Simulation summary

According to RPBE//r2SCAN+rVV10, the reaction Zr(PMe3)* + PMe3(g) → Zr(PMe3)2* at the added Zr atom (originally bonded to 6 F) on β-ZrF4(100) with one additional formula unit of ZrF4 (1.54 nm² cell) (remark: not checked against measurements; a state may be metastable) has a reaction energy of the ligand's uptake of -0.39 eV.
At the r2SCAN+rVV10//rev-vdW-DF2 level, NiOCp adsorbed on Ni(111) (remark: the same calculation in rev-vdW-DF2 missed its lab check) shows a formation energy (reference phases: Ni(s), CH4(g), H2O(g), H2(g)) of 5.76 eV.
At the ωB97M-V//ωB97X-D3(BJ) level, gaseous InH(NEt2) (name: (diethylamido)hydridoindium) shows an energy change on structural relaxation of the cation after vertical ionization of -1.46 eV and an energy change of the anion on relaxation from the neutral geometry of -0.51 eV.
According to ωB97X-D3(BJ), gaseous RhS (name: rhodium monosulfide) has a Hirshfeld atomic charge of Rh of 0.24 e, a Hirshfeld atomic charge of S of -0.24 e, a Hirshfeld spin density on Rh of 1.89 and a Hirshfeld spin density on S of 1.11.
At the r2SCAN+rVV10 level, dimethylaluminium chloride adsorbed on Ge(100)-(2×1) terminated by one H on each dimer atom (coverage 0.78 per nm², intact) (remark: not checked against measurements) shows an adsorption energy relative to ½ [AlMe2Cl]2 of 0.04 eV.
According to r2SCAN+rVV10//rev-vdW-DF2, Ta(CH3O)5 adsorbed on Al-terminated Al3Ta(110) precovered with 7.5 CH3 per nm² (1.86 nm² cell) (remark: a rough estimate, and no saddle; the path's top lies elsewhere) has an adlayer penetration energy, referenced to the gas-phase molecule of 0.30 eV.
According to r2SCAN ΔSCF on r2SCAN+rVV10 geometries, an O atom (in CO2; bonded to C, and to Si of the surface) of reacted CO2 (turned into C2H3O2 (with CH3 from the slab, on Si)) on silicon (111) surface with one CH3 bonded to every outermost atom (coverage 0.87 per nm²) (remark: not checked against measurements; other products may be lower) has an O 1s core-level shift (CLS) from the line of O bound to C in gas-phase CO2 of -4.81 eV, an initial-state component of the O 1s binding energy shift with respect to O bound to C in gaseous CO2 of -1.52 eV and a final-state contribution to the O 1s core-level shift relative to O bonded to C in gas-phase CO2 of -3.29 eV.
At the B3LYP-D4/C-PCM with no outer waters level, [Fe(C6H4N3)(H2O)5]+ (solvent: water) (octahedral, quintet, ligand bound by 1 ring N; ligand, in any protonation state: benzotriazole) shows a Fe-N(ring) coordination bond length of 2.137 Å, a shortest iron–water bond length of 2.127 Å and a greatest iron–oxygen bond length to an aqua ligand of 2.184 Å.
At the r2SCAN level, the Σ13 (320)[001] symmetric tilt grain boundary in bcc Mo shows a nearest-neighbor Mo-Mo distance (shortest) of 2.45 Å.
At the LC-ωPBE-D3(BJ)/SMD//B3LYP-D4 level, the breaking of the Si–O bond by an aqueous HF2⁻ ion in a SiF3-OSi(NH2)3 cluster representing silicon oxynitride (3 further explicit waters, etchant at 1 mol/L, associative path) (remark: this method missed its lab check; no saddle was found, so a constrained structure stands in for it) shows a free energy of TS1 (Si–O formation with H transfer) relative to the isolated reactants at 25 °C of 28.6 kJ mol⁻¹.
At the transition-state theory on rev-vdW-DF2//r2SCAN+rVV10 level, the reaction OH* + toluidine → C7H8N* + H2O (toluidine = p-toluidine) on methylated a-SiO2 representing SiOCH, with surface densities of 2.8 nm⁻² for Si-CH3 and 1.4 nm⁻² for OH (1.45 nm² cell, gas at 10 Pa) (remark: this method missed its lab check on sticking probabilities; one patch of a glass that a learned potential made; the slab may have a lower form) shows an Arrhenius activation energy for reaction from the adsorbed state (250 °C) of 1.82 eV, a log10 of the rate constant from the adsorbed state in s⁻¹ at 250 °C of -5.5, a log10 of the back-reaction rate constant in s⁻¹ at 250 °C of 1.3 and a log10 of the reaction probability at 250 °C of -15.2.
According to r2SCAN, antipolar orthorhombic (Pbca) ZrO2 with Si on 6.25% of the cation sites (clamped to the polar phase's (001) plane at +1% biaxial strain, in its own lowest orientation, one quasi-random Zr30Si2O64 cell) (remark: not checked against measurements) has an E − E(monoclinic film) of 97.5 meV per formula unit.